First-principles data

| Crystal | Case | Theory | Remark | Density of states within about 0.4 eV of the Fermi energy [states/eV per atom] | Electron spin polarization in an energy window around EF [%] | Total spin moment ms of the cell [μB] | Largest local spin magnetic moment μ_spin [μB] |
|---|---|---|---|---|---|---|---|
| tetragonal ZnV2O4 | Cd substituting for Zn (Cd_Zn), 1 in 4 | r2SCAN+D3(BJ)-ATM | not the ground state | 0.396 | 99.92 | 16 | 1.665 |